DFT results

Compound & Case & Method & Remark & ΔE$_{elec}$ of reaction [eV] & Reaction free energy at 200 °C with each gas at 1 bar [eV] & Reaction free energy at 300 °C with each gas at 1 bar [eV] & Reaction free energy at 400 °C with each gas at 1 bar [eV] \\
\hline
reaction Ru(dmbd)(CO)3(g) + 6 NH3(g) → Ru(s) + 6 HCN(g) + 3 CO(g) + 11 H2(g) & dmbd: 2,3-dimethylbutadiene & rev-vdW-DF2 & this method missed its lab check, putting depositions too far uphill & 16.32 & 5.31 & 3.57 & 1.82 \\
reaction Mo(acac)3(g) + 0.4688 AlH3(N(CH3)3)(g) → Mo(s) + 0.4688 AlH3(g) + 51/16 CH2CCHCCH(g) + 0.4688 HCN(g) + 6 H2O(g) & acac: acetylacetonate & RPBE//rev-vdW-DF2 & this method missed its lab check, putting depositions too far uphill & 12.96 & 5.08 & 3.59 & 2.12 \\
the reaction 1/2 [RhCl(PF3)2]2(g) → Rh(s) + 2 PF3(g) + Cl(g) & - & r²SCAN+rVV10//rev-vdW-DF2 & this method missed its lab check, putting depositions too far uphill & 3.89 & 2.00 & 1.64 & 1.29 \\
net ALD reaction MoF$_{6}$(g) + 7/6 Si$_{3}$H$_{8}$(g) → MoSi$_{2}$(s) + 14/3 H$_{2}$(g) + 3/2 SiF$_{4}$(g) & - & rev-vdW-DF2 & this method missed its lab check, putting depositions too far uphill & -8.29 & -10.23 & -10.59 & -10.96 \\
reaction Ir(EtCp)(chd)(g) + 26 H2O(g) → Ir(s) + 13 CO2(g) + 69/2 H2(g) & chd: 1,3-cyclohexadiene & RPBE//rev-vdW-DF2 & this method missed its lab check, putting depositions too far uphill & 10.37 & -6.24 & -8.43 & -10.72 \\